First-principles data

AM05 gives YGaP2 in P-4m2 a mean atomic volume of 25.4 Å³ per atom.
PBE0 predicts that NaLiAu2F8 in C2/m has a calculated E_g (direct) of 5.335 eV.
DFT-r2SCAN gives SrPtGa3 in I4mm (under 5 GPa pressure) (remark: doubtful: two programs disagree under PBEsol) a density ρ of 8.479 g/cm^3.
SevenNet-l3i5 (machine-learned potential) predicts that CsKRbBiF6 in R3 has a modulus of rigidity (Hill average) of 11.17 GPa, a Young's modulus E in the Hill approximation of 29.10 GPa, an elastic stiffness coefficient c11 of 45.33 GPa, an elastic stiffness coefficient c12 of 22.20 GPa, an elastic stiffness coefficient c13 of 16.53 GPa and an elastic stiffness coefficient c33 of 28.76 GPa.